Simulation summary

We ran r²SCAN on r²SCAN+rVV10 geometries on an M-phase (P21/c) Hf₀.₅Zr₀.₅O₂ (111) film with 6 layers of metal ions and vacuum on both sides (Hf and Zr in alternate planes, bare, doped with 1 Si for Hf per 49 Å² cell, dopants in the middle layers) (remark: not checked against measurements) and found that its Si substitution energy referenced to α-cristobalite (taken up) and monoclinic HfO₂ (given off) is 2.186 eV per Si and its vacuum-level step change abs(ΔE_vac(doped) − ΔE_vac(undoped)) is 0.43 eV.
We ran r²SCAN on r²SCAN+rVV10 geometries on a free-standing (100) film of 6 cation layers cut from polar orthorhombic (Pca21) HfO2 (polar axis c, 1×2 cell, bare, doped with 1 Si for Hf per 51 Å² cell, dopants in the middle layers) (remark: not checked against measurements; includes the doped film's leaving its phase) and found that its Si substitution energy referenced to α-cristobalite (taken up) and monoclinic HfO₂ (given off) is 0.202 eV per Si.
When a self-supporting (101)-cut sheet of tetragonal anatase (I41/amd) TiO₂ made up of 6 layers of cations (2×1 cell, bare, 1 Si_Ti per 39 Å² cell, dopants in the outermost cation layer) is calculated with r²SCAN+rVV10 (remark: not checked against measurements), the solution energy (taking up α-cristobalite and giving off rutile TiO2) is 0.940 eV per Si and the Δ(E_vac,near − E_vac,far) on doping (faces near to and far from the dopants) is 0.19 eV.
When a free-standing ZrO₂ slab (parent phase: polar orthorhombic Pca21, orientation: (111), cation layers: 6) (polar axis c, with 1 × (OH⁻ added on the positive face and H⁺ added on the negative face), doped with 1 Si for Zr per 46 Å² cell, dopants in the middle layers) is calculated with PBEsol on r²SCAN+rVV10 geometries (remark: not checked against measurements), the Si substitution energy referenced to α-cristobalite (taken up) and monoclinic ZrO₂ (given off) is 1.985 eV per Si.